## KHf$_{20}$Ta$_{6}$C$_{24}$Se$_{4}$ (P2/m), (001)-oriented surface
the study of adsorption in HSE06 (starting from r2SCAN's structures) results
adsorption energy of O by HSE06: 2.61 eV

## CuCrO2 (R-3m), (01-12) surface
the study of adsorption in HSE06 (starting from r2SCAN's structures) results
adsorption energy of O by HSE06: 2.34 eV
adsorption energy of CO by HSE06: -0.48 eV
adsorption energy of O less that of CO by HSE06: 2.81 eV